Computed values

Crystal; Case; Functional; Remark; log10 of the equilibrium fractional coverage by the intact molecule at 250 °C, ignoring reactions
a-SiO2 (4.1 OH/nm²); "bis(ethylcyclopentadienyl)ruthenium adsorbed on a full inhibitor layer of (3-aminopropyl)triethoxysilane (bound by APTES + H* → SiC7H18NO2* + C2H6O; 1.4 per nm²), 1.45 nm² cell, gas at 10 Pa"; transition-state theory on r2SCAN+rVV10; "not checked against measurements; one patch of a glass that a learned potential made; the slab has a lower form; with estimated vibrations"; -6.8